When Sc6SiGe2Br6 (space group #12) is calculated with HSE06+D3(BJ), the computed electronic band gap is 0.25 eV. When a TiPt2CuAl2(110) slab (space group #10) (7.5 Å slab) is calculated with PET-OMat-S (machine-learned potential), the E_surf is 1.02 J/m^2. When cesium tetrafluoroantimonate(III) (space group #5) is calculated with HSE06, the computed largest spacing between adjacent energy levels near the Fermi level is 5.709 eV and the computed highest occupied to lowest unoccupied eigenvalue gap is 5.709 eV. When a neutral yttrium vacancy (VY) (next to 2 Sn, 6 Y and 6 Zn) in Y6Zn5Sn (space group #71) (supercell of 24 atoms) is calculated with HSE06, the density of states within about 0.4 eV of the Fermi energy is 0.587 states/eV per atom. We ran r²SCAN on bismuth on the scandium site (BiSc) (site 2 of 2) in Sc6SiSe3S2 (space group #12) (site fraction 1/18) (remark: doubtful: the result may have an error that comes from the set-up or the analysis) and found that its average nearest-neighbor distance at the 6-coordinate dopant site is 2.954 Å. We ran GFN1-xTB (tight binding) on a neutral germanium vacancy (VGe) (site 2 of 11) in SnGe11 (space group #6) (supercell of 24 atoms) (remark: doubtful: a label or description may not fit the structure that was computed) and found that its density of states within about 0.4 eV of the Fermi energy is 0.311 states/eV per atom. We ran vdW-DF-C09 on the (100) surface of AgCu (space group P4/nmm) (7.1 Å film) and found that its density of states within about 0.2 eV of the Fermi energy is 0.330 states/eV per atom. We ran r²SCAN on Ta4AgAu (space group #1) and found that its density of states within about 0.4 eV of the Fermi energy is 0.770 states/eV per atom and its enthalpy of mixing ΔH_mix from the C2/m end members Ta2Au and Ta2Ag is -2.009 meV/atom. When MgCuP (space group #194) is calculated with HSE06, the density of states within about 0.4 eV of the Fermi energy is 0.047 states/eV per atom. When W2Rh3Zn (space group #123) is calculated with HSE06, the density of states within about 0.4 eV of the Fermi energy is 0.440 states/eV per atom. When zirconium on the yttrium site (ZrY) (next to 2 Al and 6 Zn) in Y4Zn3Al (space group #47) (site fraction 1/16) is calculated with PBEsol, the energy of substitution is 0.38 eV. When antimony on the tellurium site (Sb_Te) (site 3 of 8) in W2MoVTe8 (space group #156) (site fraction 1/24) is calculated with PBE0 (remark: doubtful: the moment doesn't fit the electron count, so bands are partly filled on this k-mesh), the computed highest occupied to lowest unoccupied eigenvalue gap is 0.000 eV, the total spin magnetic moment of the cell is 5 μ_B and the maximum atom-resolved spin moment is 1.926 μ_B. We ran HISS on a two-dimensional crystal of CaO4Cl2 and found that its EA is 0.79 eV. We ran HSE06 on C substituting for B in ZrCo3B2 (space group P6/mmm) (1 in 12) and found that its density of states within about 0.4 eV of the Fermi energy is 0.334 states/eV per atom. When a two-dimensional crystal of ordered In0.75Ga0.25Te0.5Se0.5 (space group #6) (1 monolayer) is calculated with HSE06+D3, the computed electronic band gap is 1.89 eV. When a potassium trisulfide(100) slab (space group #36) (3.6 Å slab) is calculated with HSE06, the computed lowest direct bandgap is 2.765 eV.